DFT results

Q: What does DFT-PBE give for GaCr3Se6 (space group P31m)?
A: The magnetic moment is 0.9 μ_B/atom.